Calculated properties

r2SCAN meta-GGA predicts that an O atom (bonded to 3 Ga; 2.83 Å from the defect) at an O vacancy holding two H (charge 0; as two H on metals; the missing O was bonded to 3 Ga; nearest metals Ga at 1.9 Å, Ga at 2.3 Å, Ga at 2.7 Å, Ga at 3.0 Å and Ga at 3.3 Å) in amorphous oxide of In and Ga in the atomic ratio 1:2 (remark: such values missed their lab check; a learned potential made the glass; includes a lasting rearrangement of the glass) has a ¹⁷O QCC (C_Q) of 5.40 MHz and an EFG asymmetry parameter η of 0.44.